Calculated properties

With DFT-HSE06, we obtain for a hafnium–lithium defect pair (HfAl–LiAl) in AlN (aluminum nitride) a donor level (0/+) above Ev of 0.69 eV, a donor level (0/+) below Ec of 4.91 eV, an acceptor level (-/0) above Ev of 1.28 eV and an acceptor level (-/0) below Ec of 4.32 eV. With DFT-r2SCAN, we obtain for the (001) surface plane of Ir4NiMn3 (Pmmm) (MnIr termination above NiIr) a WF of 5.0 eV.